Simulation summary

According to r²SCAN, Sr3Ga2As4 in C2/c (temperature: 300) has a max. principal κ_L (300 K, BTE, r2SCAN) of 1.71 W m⁻¹ K⁻¹, an isotropic average of the lattice thermal conductivity tensor at room temperature without isotopic disorder (phonon Boltzmann equation, r2SCAN meta-GGA) of 1.55 W m⁻¹ K⁻¹, a proportion of heat-carrying phonon scattering due to four-phonon interactions in an r2SCAN BTE calculation at room temperature of 10.0 %, a Λ_50 at room temperature (phonon BTE, r2SCAN) of 30.5 nm, a r2SCAN-BTE κ_l ∥ a at room temperature of 1.55 W m⁻¹ K⁻¹ and a b-axis lattice thermal conductivity at room temperature from the Boltzmann transport equation with r2SCAN of 1.71 W m⁻¹ K⁻¹.